rhombohedral InMoN<sub>2</sub> (space group R-3m)
functional: r²SCAN
density of states within about 0.2 eV of the Fermi energy: 0.583 states/eV per atom
mean magnitude of the group velocity on the Fermi surface: 3.894 10⁵ m/s

monoclinic Ti<sub>3</sub>Se<sub>4</sub> (space group C2/m), +1.5% axial strain along [001] at fixed cross-section
functional: PBEsol
density of states within about 0.2 eV of the Fermi energy: 0.843 states/eV per atom
spin polarization near E<sub>F</sub>: 5.86 %
maximum site-projected spin moment: 0.105 Bohr magnetons
energy relative to the unstrained structure: 1.442 meV/atom
uniaxial stress (tension positive): 1.875 GPa

orthorhombic NbMoCu<sub>3</sub>Al<sub>3</sub> (space group Pmm2), uniaxial strain ε = +2.4% along [001]
functional: LDA
density of states within about 0.2 eV of the Fermi energy: 0.591 states/eV per atom

tetragonal Pb<sub>2</sub>CaNSb (space group P4/mmm)
functional: PBEsol
density of states within about 0.2 eV of the Fermi energy: 0.378 states/eV per atom

tetragonal Ru<sub>5</sub>Pt<sub>4</sub> (space group I4/mmm), +3% axial strain along [110] at fixed cross-section
functional: HSE06
density of states within about 0.2 eV of the Fermi energy: 0.588 states/eV per atom
energy relative to the unstrained structure: 19.45 meV/atom
uniaxial stress (tension positive): 14.31 GPa

tetragonal NbWCo<sub>8</sub> (space group P4/m)
functional: r²SCAN
density of states within about 0.2 eV of the Fermi energy: 0.755 states/eV per atom
spin polarization near E<sub>F</sub>: -58.59 %
maximum site-projected spin moment: 1.562 Bohr magnetons

trigonal RePtS<sub>3</sub>Se (space group P3m1), in the TaPtS<sub>3</sub>Se lattice
functional: rVV10
density of states within about 0.2 eV of the Fermi energy: 0.510 states/eV per atom
spin polarization near E<sub>F</sub>: 79.32 %
modulus of rigidity (Hill average): 13.66 GPa
Hill-averaged Young's modulus: 35.97 GPa
elastic constant C<sub>11</sub>: 94.16 GPa
elastic constant C<sub>12</sub>: 59.95 GPa

orthorhombic C<sub>2</sub>Si<sub>3</sub> (space group Imma), at 1.5 gigapascals
functional: r²SCAN
remark: doubtful
density of states within about 0.2 eV of the Fermi energy: 0.172 states/eV per atom

cubic Cu<sub>7</sub>Fe (space group Fm-3m)
functional: LDA (VWN)
remark: not the ground state
density of states within about 0.2 eV of the Fermi energy: 0.927 states/eV per atom
spin polarization near E<sub>F</sub>: -72.12 %
maximum site-projected spin moment: 2.331 Bohr magnetons

1T-palladium diselenide, +2.4% axial strain along [0001] at fixed cross-section
functional: PBEsol
density of states within about 0.2 eV of the Fermi energy: 0.410 states/eV per atom
mean magnitude of the group velocity on the Fermi surface: 5.626 10⁵ m/s
energy relative to the unstrained structure: 2.508 meV/atom
uniaxial stress (tension positive): 1.756 GPa

tetragonal PdPtSi<sub>2</sub> (space group P4mm)
functional: SOGGA
density of states within about 0.2 eV of the Fermi energy: 0.186 states/eV per atom
mean magnitude of the group velocity on the Fermi surface: 7.382 10⁵ m/s

tetragonal AlMo<sub>8</sub> (space group I4/mmm)
functional: HSE06
density of states within about 0.2 eV of the Fermi energy: 0.442 states/eV per atom

trigonal YZn<sub>2</sub>O<sub>6</sub> (space group P-31m)
functional: TPSS
remark: doubtful: the cells may be in different spin or electronic states, so their differences needn't come from the stated change
density of states within about 0.2 eV of the Fermi energy: 1.358 states/eV per atom

tetragonal Hf<sub>2</sub>Ir<sub>2</sub>Co<sub>2</sub>InGa (space group P-4m2), (001) in-plane biaxial strain of -2%
functional: r²SCAN
density of states within about 0.2 eV of the Fermi energy: 0.647 states/eV per atom
mean biaxial stress (tension positive): -6.907 GPa

tetragonal Ca<sub>2</sub>Au<sub>4</sub>Zn<sub>3</sub>Ga (space group P-4m2)
functional: TASK
remark: doubtful
density of states within about 0.2 eV of the Fermi energy: 0.362 states/eV per atom

TaRhCo2 (space group P4/mmm), -3% biaxial strain in the (100) plane
functional: PBEsol
density of states within about 0.2 eV of the Fermi energy: 0.895 states/eV per atom
mean magnitude of the group velocity on the Fermi surface: 3.014 10⁵ m/s
energy relative to the unstrained structure: 32.57 meV/atom
mean biaxial stress (tension positive): -14.18 GPa

Cr2Mn (space group C2/m), +3% biaxial strain in the (010) plane
functional: LDA
density of states within about 0.2 eV of the Fermi energy: 1.400 states/eV per atom

W3VCrN5 (space group R3m), at 4.5 GPa
functional: r²SCAN
remark: not the ground state
density of states within about 0.2 eV of the Fermi energy: 0.493 states/eV per atom
spin polarization near E<sub>F</sub>: 33.53 %
maximum site-projected spin moment: 2.781 Bohr magnetons

tetragonal PtCu<sub>3</sub>Al<sub>4</sub> (space group P4/mmm)
functional: rMS-RPBEl
density of states within about 0.2 eV of the Fermi energy: 0.237 states/eV per atom

hexagonal molybdenum phosphide, (11-20) in-plane biaxial strain of -2%
functional: PBEsol
density of states within about 0.2 eV of the Fermi energy: 0.397 states/eV per atom
mean magnitude of the group velocity on the Fermi surface: 6.133 10⁵ m/s
energy relative to the unstrained structure: 17.79 meV/atom
mean biaxial stress (tension positive): -9.908 GPa

orthorhombic Zn<sub>2</sub>GaSn (space group Pmma)
functional: WC
remark: doubtful
density of states within about 0.2 eV of the Fermi energy: 0.351 states/eV per atom

rhombohedral SbAgSe<sub>2</sub> (space group R-3m)
functional: PBEsol
density of states within about 0.2 eV of the Fermi energy: 0.141 states/eV per atom

rhombohedral Sc<sub>4</sub>PtPd<sub>2</sub>Zn (space group R-3m)
functional: HISS+SOC
density of states within about 0.2 eV of the Fermi energy: 0.442 states/eV per atom

tetragonal Mn<sub>2</sub>Fe<sub>5</sub>Zn (space group I4/mmm)
functional: optB88-vdW
remark: doubtful
density of states within about 0.2 eV of the Fermi energy: 1.014 states/eV per atom
spin polarization near E<sub>F</sub>: -3.43 %
maximum site-projected spin moment: 2.232 Bohr magnetons